Computed values

When Na2H4O2BrI (Pmm2, orthorhombic) is calculated with DFT (r2SCAN), the highest Γ-point phonon frequency of the simulation cell is 3616 cm^-1.
When Hf2WAu (P4/mmm, tetragonal) is calculated with DFT (LDA), the density of states N(E) averaged over approximately EF ± 0.2 eV is 0.733 states/eV per atom, the mean Fermi speed is 4.512 10⁵ m/s, the VRH shear modulus G is 60.23 GPa, the VRH Young's modulus is 163.0 GPa, the single-crystal elastic constant C11 is 265.8 GPa and the single-crystal elastic constant C12 is 164.1 GPa.